formula, case, functional, remark, result
gas-phase protolysis Cu(acac)2 + HCl → Cu(acac)Cl + Hacac, "Hacac: acetylacetone (enol), acac: acetylacetonate", PBE0-D3(BJ)//ωB97X-D3(BJ), the same calculation in ωB97M-V missed its lab check on transition metals' reaction enthalpies, ΔH_rxn at 298 K 8.6 kJ/mol
the reaction Si(CH3)3(N(CH3)2)* → Si(CH3)2(N(CH3)2)* + CH3* on Mo(110), -, r2SCAN+rVV10//rev-vdW-DF2, the same calculation in rev-vdW-DF2 missed its lab check, reaction barrier measured from the adsorbed reactant 0.48 eV; apparent activation energy relative to the gas-phase reactant -0.84 eV
fluorite AuAl2(110) under a thin melt-quenched TiN layer, "layer of 44 atoms per nm², mean of 2 samples, 153 Å² surface cell", r2SCAN + Boltzmann transport, "this method missed its lab check on pure metals; a learned potential made the layer; the bare face reconstructs in this cell; so thin a layer can crystallize, which makes the result depend on the cell", "diffuse scattering fraction 1 - p (0 for specular scattering) 0.923; direction-averaged (ρ − ρ_bulk)·d per surface of a thick film 16.40 μΩ cm nm; (ρ − ρ_bulk)·d per surface of a thick film, current parallel to [1-10] 16.71 μΩ cm nm; (ρ − ρ_bulk)·d per surface of a thick film, current parallel to [001] 16.10 μΩ cm nm"
(3-dimethylaminopropyl)dimethylindium adsorbed on amorphous InGaZnO4 with 6.9 OH per nm², associative (non-dissociative) adsorption at 0.86 nm⁻², r2SCAN+rVV10, "not checked against measurements; partly dissociated, with a bond stretched by over 18%; one small patch, and a learned potential made the glass; the surface is metastable, as it has a lower form; a bond of the surface opens", adsorption energy (negative if bound) -1.24 eV
Cr + Rh system (two neutral atoms in free space), "head-on approach along the lowest potential curve found, at the stated c.m. energy", scalar-relativistic MP2, "not checked against measurements; less sure, as one determinant describes the pair poorly", internuclear separation at closest approach for E = 1 eV 1.624 angstrom
adsorbed CH2CHCHO on Ni(111), -, RPBE//rev-vdW-DF2, the same calculation in rev-vdW-DF2 missed its lab check, "adsorption energy E_ads (negative = bound) -0.49 eV; formation energy relative to CH4(g), H2O(g) and H2(g) 4.35 eV"
nitrogen substituting for oxygen in amorphous indium zinc oxide with In:Zn = 2:1, "Fermi level at the conduction-band minimum, relative to ½N2 and ½O2", HISS, "a learned potential made the glass; not checked against measurements, and a related check on crystals missed", standard deviation of the defect formation energy across sites (q = +1) 0.54 eV; standard deviation of the defect formation energy across sites (q = -1) 0.39 eV
PF3 adsorbed on Co/Si-terminated CoSi2(110), -, RPBE//rev-vdW-DF2, the same calculation in rev-vdW-DF2 missed its lab check on binding energies, Gibbs free energy change on adsorption (harmonic) at 200 °C and 10 Pa 0.34 eV; Gibbs free energy change on adsorption (harmonic) at 300 °C and 10 Pa 0.59 eV; Gibbs free energy change on adsorption (harmonic) at 400 °C and 10 Pa 0.84 eV